DFT results

With HSE06, we obtain for Al₂ScN₃ (No. 187) (+1.5% uniaxial strain along [1-100], other dimensions held) a calculated VBM–CBM gap of 3.62 eV.
Calculations on BiFe₄As (No. 74) with optB88-vdW yield a calculated VBM–CBM gap of 0.00 eV.
With r2SCAN, we obtain for ordered Al₁.₅In₀.₅S₃ (No. 146) (on the lattice of Sc3InS6) a calculated VBM–CBM gap of 1.52 eV.
Calculations on TaHf₃S₆TeSe (No. 8) with HSE06+D3(BJ) yield a calculated VBM–CBM gap of 0.00 eV.
Calculations on HfLuSbO₆ (No. 149) with HSE06 yield a calculated VBM–CBM gap of 4.97 eV.
Calculations on Mo₂W (No. 2) (+1.5% biaxial strain in the (010) plane) with HISS yield a calculated VBM–CBM gap of 0.00 eV.
With PBEsol, we obtain for CuAuPtHf (No. 119) a calculated VBM–CBM gap of 0.00 eV.
With HSE06, we obtain for Al₅PtCu₄ (No. 123) (on the lattice of Ir4PtAl5) a calculated VBM–CBM gap of 0.00 eV.
Calculations on Rb2NaInF6 (I4/m) (+2.4% biaxial strain in the (110) plane) with LDA yield a calculated VBM–CBM gap of 5.16 eV.
Calculations on rhombohedral Ni₃C (+2% uniaxial strain along [11-20]) with PBEsol yield a calculated VBM–CBM gap of 0.00 eV.
With PBEsol, we obtain for ZrSiC₂ (No. 8) a calculated VBM–CBM gap of 0.00 eV.
Calculations on Sc2GaN3 (Immm) (+1.2% biaxial strain in the (001) plane) with B3LYP yield a calculated VBM–CBM gap of 2.40 eV.
Calculations on ordered Ta₀.₅Nb₁.₅Rh₂In (No. 38) with optPBE-vdW yield a calculated VBM–CBM gap of 0.00 eV.
With HSE06, we obtain for HfLi₂Na₂O₄ (No. 12) a calculated VBM–CBM gap of 4.92 eV.
With LDA, we obtain for NiK₂Cl₄ (No. 123) (on the lattice of K2PtCl4) a calculated VBM–CBM gap of 0.57 eV.
Calculations on CdSnSe₂ (No. 186) with HSE06 yield a calculated VBM–CBM gap of 1.17 eV.